First-principles data

Formula; Space group; Method; Volume [Å³/atom]
Cs2Ru4As3P; Amm2; DFT-r2SCAN; 24.2
Ga4NPAs2; I-42m; PET-OMat-S (machine-learned potential); 19.4
K2RuBr6; C2/m, monoclinic; r2SCAN+D3(BJ); 29.7
Ba2Ga3Al4Ge; P-4m2, tetragonal; SG4; 22.0
MgAgCu; P4/nmm; r2SCAN+SOC; 15.8
SrPb3V2O8; Amm2, orthorhombic; PET-OMat-S (machine-learned potential); 14.3
La6As2S; C2/m, monoclinic; r2SCAN+rVV10; 30.1
Hf2ZrNiPd3As4; Cm, monoclinic; r2SCAN+rVV10; 19.1
Ti4CoSn; P4/mcc; DFT-PBEsol; 16.6
AgInSeTe; R3m, rhombohedral; DFT-PBEsol; 30.4
Cs2In2As2O; C2/m, monoclinic; DFT (LDA); 28.1
Ti4Mo; P2_1/m, monoclinic; DFT-r2SCAN; 16.7